Relaxed structures from a DFT study of Ge on P's site at the P core of the 90° Shockley partial in InP (F-43m)

They can include metastable forms and reference structures, such as a clean host or a free molecule. Learned potentials proposed many of the starting structures, and made any amorphous part.

The defect in the dipole's cell (GeIn288P287, charge +1), relaxed in r2SCAN:
576
Lattice="20.4103 -20.5032 0.021 22.9027 20.5032 -0.0398 0 0 16.707" pbc="T T T"
P 11.416 -10.676 0.02
P 21.134 -7.264 0.001
P 28.308 -7.254 -0.002
In 8.946 -6.388 0.011
In 23.544 -6.398 -0.001
In 30.711 -6.408 0.015
P 37.698 -3.927 0.001
P 8.851 -3.827 0.006
P 23.684 -3.839 -0.005
P 30.791 -3.849 -0.004
In 18.924 -2.994 -0.002
P 19.337 -0.456 0.004
In 1.109 0.427 -0.002
In 8.178 0.412 0.003
P 36.887 2.935 -0.003
P 22.068 2.986 -0.01
In 17.386 3.909 -0.005
In 24.492 3.86 -0.017
P 17.444 6.446 0.004
P 24.597 6.416 -0.008
P 31.876 6.365 0.038
In 34.304 7.239 -0.01
In 19.838 7.287 -0.007
In 27.022 7.257 -0.005
P 12.65 9.802 -0.015
P 19.842 9.835 0.001
P 27.051 9.82 -0.009
In 15.048 10.631 0.035
In 22.238 10.694 -0.012
In 29.47 10.672 0.004
P 29.437 13.238 -0.018
P 22.182 13.25 -0.017
In 17.393 14.032 -0.003
In 24.585 14.099 -0.024
In 19.643 17.492 -0.028
P 3.54 -0.448 0.054
In 31.863 3.782 0.101
P 15.013 13.169 0.094
In 14.548 0.602 0.2
In 33.207 -3.071 0.259
P 33.982 -0.607 0.93
In 12.031 0.631 1.402
P 36.05 -0.63 1.773
P 12.739 -3.717 1.938
In 12.666 -6.308 2.034
P 30.039 -0.487 1.993
In 25.363 0.446 1.996
P 11.432 3.062 1.995
In 6.758 3.895 2.013
In 13.793 3.969 2.032
In 9.063 7.301 2.023
P 17.636 -17.508 2.093
In 20.04 -16.648 2.097
P 19.917 -14.094 2.093
P 27.09 -14.066 2.071
In 15.026 -13.277 2.096
In 22.319 -13.237 2.091
P 15.035 -10.694 2.092
P 22.289 -10.682 2.088
P 29.451 -10.668 2.076
In 31.861 -9.88 2.084
In 10.213 -9.781 2.112
In 17.461 -9.834 2.094
In 24.686 -9.815 2.087
P 17.515 -7.265 2.098
P 24.723 -7.262 2.084
P 31.846 -7.348 2.088
P 10.23 -7.19 2.096
In 19.943 -6.412 2.092
In 27.124 -6.411 2.081
P 20.092 -3.851 2.096
P 27.23 -3.856 2.07
P 5.218 -3.827 2.099
In 36.524 -3.148 2.111
In 7.64 -2.955 2.127
In 22.519 -2.972 2.081
In 29.632 -3.029 2.08
In 15.269 -2.949 2.061
P 15.856 -0.451 2.137
P 22.92 -0.43 2.063
In 4.768 0.434 2.116
In 18.244 0.427 2.115
In 40.876 0.447 2.053
P 4.4 2.977 2.069
P 18.499 2.978 2.084
P 25.7 2.992 2.064
In 35.54 3.708 2.078
In 28.164 3.818 2.066
In 20.899 3.854 2.082
P 35.506 6.31 2.067
P 21.002 6.409 2.084
P 28.237 6.389 2.081
P 13.845 6.492 2.079
In 30.672 7.234 2.129
In 16.254 7.275 2.091
In 23.406 7.278 2.081
P 16.252 9.812 2.118
P 23.434 9.837 2.079
P 30.701 9.818 2.094
In 18.642 10.669 2.092
In 25.845 10.69 2.078
P 18.59 13.217 2.094
P 25.809 13.253 2.068
In 20.975 14.087 2.077
In 28.222 14.112 2.07
P 20.847 16.642 2.061
In 23.232 17.508 2.051
P 22.876 20.058 2.058
In 34.229 -6.525 2.22
P 7.237 -0.405 2.215
P 33.028 2.882 2.241
P 34.166 -3.991 2.399
In 32.354 0.405 2.641
P 12.177 -0.404 3.837
In 28.828 0.423 4.032
In 37.104 0.425 4.002
P 13.859 -7.194 4.148
In 11.6 -2.913 4.089
P 26.433 -0.436 4.129
P 39.589 -0.437 4.065
P 14.906 2.984 4.114
P 36.856 2.969 4.149
P 7.912 3.124 4.143
In 39.291 3.835 4.132
In 10.293 3.982 4.076
P 10.261 6.507 4.118
P 24.449 16.648 4.143
In 19.646 17.526 4.138
P 21.244 -17.519 4.183
In 23.635 -16.652 4.181
P 16.278 -14.107 4.179
P 23.512 -14.103 4.179
In 18.696 -13.25 4.179
In 25.901 -13.242 4.17
P 11.418 -10.689 4.193
P 18.678 -10.689 4.177
P 25.858 -10.695 4.174
In 28.252 -9.857 4.168
In 13.83 -9.784 4.17
In 21.091 -9.832 4.176
P 21.141 -7.274 4.174
P 28.25 -7.321 4.172
In 30.664 -6.58 4.183
In 16.31 -6.382 4.182
In 23.548 -6.402 4.17
In 9.023 -6.28 4.186
P 30.638 -4.061 4.161
P 37.714 -3.907 4.212
P 16.425 -3.814 4.188
P 23.686 -3.847 4.165
P 9.053 -3.668 4.185
In 3.948 -3 4.182
In 18.896 -2.98 4.178
In 26.096 -2.983 4.158
P 3.586 -0.449 4.188
P 19.336 -0.444 4.228
In 1.164 0.435 4.165
In 14.631 0.429 4.175
In 21.773 0.437 4.176
P 29.351 2.946 4.181
P 22.075 2.986 4.167
In 17.311 3.837 4.157
In 24.5 3.857 4.154
P 31.874 6.347 4.238
P 17.407 6.39 4.178
P 24.608 6.419 4.164
In 34.306 7.222 4.161
In 12.66 7.317 4.161
In 19.807 7.253 4.17
In 27.031 7.274 4.164
P 12.644 9.846 4.172
P 19.83 9.806 4.176
P 27.074 9.845 4.163
In 15.056 10.63 4.209
In 22.227 10.677 4.169
In 29.494 10.722 4.171
P 22.18 13.234 4.164
P 29.5 13.306 4.154
In 17.399 14.045 4.19
In 24.58 14.09 4.156
In 8.269 0.621 4.314
In 31.849 3.762 4.325
P 15.029 13.163 4.263
In 32.928 -3.119 4.482
P 32.246 -0.632 5.124
In 10.981 0.656 5.78
P 30.167 -0.629 5.949
P 36.131 -0.5 6.138
In 29.588 -3.123 6.241
In 40.832 0.433 6.154
In 25.343 0.458 6.243
P 11.414 3.11 6.184
In 20.885 3.844 6.249
In 28.128 3.848 6.245
In 13.825 3.903 6.2
P 13.833 6.441 6.239
In 9.069 7.301 6.221
P 25.808 13.244 6.244
In 20.976 14.094 6.249
In 28.222 14.098 6.241
P 20.844 16.653 6.229
In 23.23 17.52 6.229
P 22.871 20.071 6.196
P 17.611 -17.517 6.263
In 20.025 -16.661 6.267
P 19.906 -14.104 6.269
P 27.093 -14.058 6.272
In 15.069 -13.232 6.268
In 22.31 -13.248 6.268
P 15.052 -10.662 6.255
P 22.28 -10.691 6.267
P 29.453 -10.665 6.26
In 31.858 -9.859 6.288
In 10.214 -9.786 6.279
In 17.478 -9.823 6.264
In 24.677 -9.825 6.259
P 17.529 -7.261 6.256
P 24.709 -7.274 6.262
P 31.846 -7.326 6.298
P 10.228 -7.194 6.276
In 19.954 -6.411 6.261
In 27.112 -6.441 6.265
In 12.666 -6.328 6.258
P 20.101 -3.854 6.255
P 27.19 -3.891 6.26
P 5.217 -3.843 6.263
P 12.732 -3.732 6.255
In 7.637 -2.976 6.257
In 22.529 -2.98 6.256
In 36.505 -3.046 6.278
In 15.237 -2.948 6.294
P 7.129 -0.445 6.332
P 22.928 -0.439 6.26
In 4.703 0.442 6.284
In 18.106 0.433 6.288
P 4.408 2.988 6.253
P 18.465 2.974 6.253
P 25.68 3.002 6.251
In 35.637 3.834 6.277
In 6.768 3.905 6.27
P 20.994 6.402 6.258
P 28.227 6.411 6.259
P 35.556 6.398 6.252
In 16.238 7.259 6.264
In 23.403 7.268 6.252
In 30.658 7.265 6.298
P 16.246 9.799 6.293
P 23.433 9.828 6.256
P 30.695 9.84 6.265
In 18.641 10.652 6.265
In 25.846 10.68 6.252
P 18.599 13.2 6.268
In 34.239 -6.516 6.366
P 15.615 -0.395 6.372
P 33.218 2.936 6.419
P 34.187 -3.976 6.485
In 33.842 0.455 6.825
P 10.675 -0.443 8.102
In 29.121 0.424 8.205
In 37.357 0.398 8.18
In 25.894 -13.194 8.346
P 25.876 -10.649 8.348
In 28.277 -9.805 8.347
P 13.891 -7.238 8.326
In 16.332 -6.41 8.349
P 16.473 -3.848 8.344
P 23.691 -3.84 8.347
In 11.3 -2.968 8.271
In 18.925 -2.998 8.348
In 26.102 -2.958 8.345
P 19.32 -0.456 8.335
P 39.752 -0.454 8.28
P 26.619 -0.43 8.256
In 1.144 0.429 8.341
In 21.74 0.44 8.324
P 36.882 2.935 8.347
P 7.942 3.003 8.342
P 22.06 2.986 8.339
P 29.389 2.972 8.305
P 14.95 3.136 8.342
In 39.292 3.848 8.324
In 10.281 3.949 8.3
In 17.372 3.897 8.346
In 24.488 3.863 8.339
P 24.596 6.419 8.345
P 10.257 6.476 8.31
In 34.305 7.243 8.345
In 12.662 7.275 8.332
In 19.828 7.279 8.349
P 12.652 9.805 8.339
P 27.053 9.825 8.346
In 22.237 10.692 8.344
P 22.187 13.25 8.339
P 29.445 13.247 8.339
In 17.393 14.032 8.349
In 24.59 14.102 8.333
P 24.467 16.661 8.316
In 19.639 17.494 8.323
P 21.234 -17.522 8.354
In 23.624 -16.654 8.361
P 16.282 -14.094 8.361
P 23.517 -14.098 8.354
In 18.699 -13.242 8.359
P 11.416 -10.673 8.374
P 18.676 -10.679 8.357
In 13.841 -9.814 8.351
In 21.089 -9.826 8.355
P 21.137 -7.265 8.355
P 28.304 -7.257 8.355
In 8.957 -6.386 8.369
In 23.548 -6.399 8.353
In 30.706 -6.419 8.378
P 30.78 -3.86 8.366
P 37.695 -3.926 8.354
P 8.87 -3.817 8.372
In 3.973 -2.986 8.361
P 3.593 -0.438 8.392
In 8.246 0.454 8.436
In 31.867 3.792 8.449
P 17.428 6.436 8.356
P 31.877 6.372 8.379
In 27.021 7.26 8.352
P 19.839 9.829 8.357
In 15.049 10.634 8.381
In 29.473 10.677 8.359
P 15.011 13.173 8.433
In 14.646 0.631 8.507
In 33.184 -3.072 8.648
P 33.917 -0.598 9.252
In 11.95 0.639 10.006
P 35.994 -0.63 10.098
P 12.744 -3.751 10.3
P 30.067 -0.494 10.35
In 25.364 0.444 10.336
P 17.631 -17.509 10.44
In 20.038 -16.65 10.444
P 19.916 -14.096 10.443
P 27.082 -14.05 10.423
In 22.318 -13.24 10.442
P 15.038 -10.688 10.446
P 22.287 -10.685 10.44
P 29.447 -10.668 10.432
In 31.858 -9.887 10.442
In 17.464 -9.83 10.448
In 24.684 -9.818 10.441
P 31.842 -7.36 10.446
P 24.721 -7.265 10.438
In 19.944 -6.411 10.444
In 27.121 -6.412 10.44
In 12.668 -6.339 10.389
P 27.229 -3.859 10.429
P 20.091 -3.849 10.447
In 15.258 -2.972 10.413
In 22.52 -2.973 10.43
P 22.914 -0.43 10.403
In 18.238 0.438 10.44
In 40.86 0.445 10.388
P 4.396 2.977 10.425
P 18.489 2.985 10.435
P 25.705 2.99 10.411
P 11.423 3.09 10.39
In 35.533 3.726 10.427
In 28.173 3.813 10.427
In 6.744 3.915 10.405
In 20.898 3.855 10.432
In 13.795 3.978 10.444
P 35.513 6.325 10.42
P 20.999 6.41 10.438
P 28.241 6.386 10.432
P 13.841 6.497 10.442
In 9.057 7.304 10.393
In 23.405 7.278 10.436
P 23.435 9.837 10.435
P 30.702 9.814 10.447
In 18.639 10.67 10.447
In 25.847 10.692 10.434
P 18.587 13.219 10.448
P 25.814 13.256 10.425
In 20.972 14.089 10.429
In 28.228 14.117 10.43
P 20.843 16.644 10.411
In 23.228 17.51 10.401
P 22.867 20.059 10.382
In 15.031 -13.269 10.451
In 10.211 -9.783 10.468
P 17.516 -7.26 10.451
P 10.226 -7.191 10.457
P 5.229 -3.822 10.46
In 36.5 -3.145 10.456
In 29.632 -3.027 10.461
In 7.647 -2.93 10.495
P 15.825 -0.454 10.48
In 4.797 0.435 10.48
In 30.677 7.228 10.483
In 16.254 7.276 10.451
P 16.248 9.813 10.467
In 34.227 -6.543 10.567
P 7.26 -0.384 10.603
P 33.038 2.918 10.563
P 34.163 -4.024 10.753
In 32.387 0.445 11.059
P 12.359 -0.464 12.276
P 39.574 -0.434 12.404
In 28.821 0.407 12.386
In 37.073 0.422 12.357
P 21.228 -17.522 12.533
In 23.62 -16.658 12.536
P 16.279 -14.108 12.532
P 23.504 -14.108 12.532
In 18.697 -13.252 12.531
In 25.892 -13.244 12.53
P 11.421 -10.685 12.547
P 18.678 -10.69 12.53
P 25.848 -10.699 12.529
In 28.242 -9.866 12.524
In 13.834 -9.783 12.527
In 21.09 -9.834 12.529
P 21.138 -7.275 12.527
P 28.238 -7.335 12.528
P 13.861 -7.194 12.51
In 30.649 -6.587 12.538
In 16.31 -6.377 12.535
In 23.544 -6.405 12.525
In 9.023 -6.263 12.549
P 30.642 -4.084 12.521
P 16.423 -3.805 12.543
P 23.679 -3.85 12.518
In 3.937 -2.997 12.536
In 18.895 -2.976 12.529
In 26.088 -2.984 12.513
In 11.619 -2.938 12.454
P 3.548 -0.451 12.513
P 26.415 -0.439 12.468
In 1.138 0.432 12.498
In 21.761 0.436 12.517
P 29.367 2.936 12.531
P 14.931 2.988 12.493
P 22.077 2.984 12.513
P 36.847 2.972 12.496
P 7.874 3.106 12.502
In 17.327 3.847 12.528
In 39.284 3.831 12.481
In 24.505 3.85 12.503
In 10.249 3.969 12.511
P 17.411 6.398 12.536
P 24.612 6.414 12.515
P 10.257 6.499 12.478
In 34.308 7.227 12.516
In 12.653 7.311 12.533
In 19.81 7.257 12.527
In 27.036 7.27 12.516
P 12.642 9.84 12.529
P 19.829 9.809 12.53
P 27.077 9.842 12.516
In 22.225 10.678 12.523
In 29.499 10.719 12.526
P 22.175 13.235 12.516
P 29.505 13.304 12.511
In 17.391 14.054 12.541
In 24.576 14.089 12.51
P 24.441 16.645 12.494
In 19.634 17.529 12.485
P 37.702 -3.897 12.558
P 9.055 -3.649 12.554
P 19.311 -0.436 12.569
In 14.729 0.433 12.597
P 31.88 6.345 12.592
In 15.055 10.622 12.565
P 15.028 13.153 12.614
In 8.355 0.592 12.736
In 31.876 3.754 12.682
In 32.935 -3.098 12.821
Ge 32.297 -0.626 13.499
In 10.835 0.597 14.009
P 30.067 -0.629 14.341
P 36.16 -0.489 14.525
In 40.821 0.429 14.498
P 11.441 3.037 14.538
P 22.86 20.071 14.542
P 17.601 -17.52 14.615
In 20.015 -16.664 14.62
P 19.903 -14.107 14.623
P 27.082 -14.062 14.629
In 22.307 -13.252 14.622
In 15.078 -13.222 14.622
P 15.057 -10.653 14.613
P 22.275 -10.695 14.622
P 29.449 -10.669 14.614
In 31.853 -9.86 14.643
In 10.214 -9.784 14.633
In 17.482 -9.816 14.617
In 24.672 -9.831 14.616
P 17.528 -7.254 14.61
P 24.7 -7.281 14.618
P 31.847 -7.331 14.648
P 10.229 -7.193 14.631
In 19.953 -6.406 14.614
In 27.101 -6.448 14.618
In 12.667 -6.321 14.621
P 5.199 -3.855 14.613
P 27.175 -3.905 14.614
P 20.096 -3.849 14.608
P 12.737 -3.73 14.63
In 29.567 -3.115 14.58
In 22.524 -2.978 14.608
In 36.499 -3.038 14.634
In 7.604 -2.935 14.618
P 22.916 -0.436 14.607
In 4.619 0.427 14.638
In 25.339 0.453 14.591
P 4.379 2.982 14.609
P 18.488 2.976 14.612
P 25.686 2.998 14.602
In 20.898 3.843 14.603
In 28.139 3.841 14.59
In 6.742 3.898 14.611
In 13.823 3.881 14.593
In 35.649 3.853 14.634
P 13.838 6.427 14.597
P 21.001 6.401 14.611
P 28.231 6.406 14.612
P 35.568 6.415 14.606
In 9.059 7.298 14.578
In 16.236 7.258 14.627
In 23.408 7.265 14.603
P 23.433 9.825 14.607
P 30.698 9.833 14.621
In 18.637 10.656 14.618
In 25.845 10.675 14.604
P 18.592 13.204 14.618
P 25.801 13.236 14.595
In 20.97 14.096 14.6
In 28.212 14.092 14.592
P 20.835 16.654 14.577
In 23.22 17.519 14.578
In 34.246 -6.532 14.726
In 15.241 -2.929 14.656
P 6.986 -0.443 14.651
In 18.121 0.434 14.668
In 30.663 7.256 14.653
P 16.244 9.799 14.651
P 34.198 -4.008 14.822
P 15.661 -0.391 14.791
P 33.243 2.971 14.796
In 33.856 0.47 15.224
P 10.555 -0.453 16.363
In 29.09 0.418 16.52
In 37.395 0.403 16.545
In 11.264 -2.922 16.615
P 39.784 -0.454 16.648
P 26.594 -0.428 16.625
In 10.284 3.92 16.619
P 21.222 -17.523 16.711
In 23.612 -16.654 16.713
P 16.284 -14.094 16.715
P 23.514 -14.098 16.712
In 18.701 -13.241 16.715
In 25.894 -13.198 16.704
P 18.676 -10.679 16.711
P 25.877 -10.652 16.706
In 13.839 -9.81 16.708
In 21.089 -9.825 16.709
In 28.277 -9.803 16.699
P 13.89 -7.234 16.687
In 16.332 -6.406 16.705
P 16.476 -3.848 16.702
In 3.959 -2.99 16.706
In 26.094 -2.958 16.693
In 21.75 0.439 16.687
P 7.938 2.981 16.666
P 29.383 2.967 16.665
P 15.009 3.107 16.691
In 39.295 3.849 16.683
P 10.255 6.456 16.652
In 12.656 7.27 16.68
P 24.455 16.656 16.666
